compound	system	functional	volume per cation site [Å³]	mean polar displacement of the anions from their fluorite sites [Å]	mean in-plane stress (positive if tensile) [GPa]
Ti-doped polar orthorhombic HfO2 (Pca2₁) with Ti on 6.25% of cation sites	(111) film at -3% biaxial strain, one quasi-random Hf30Ti2O64 cell	r²SCAN+rVV10	31.64	0.308	-14.2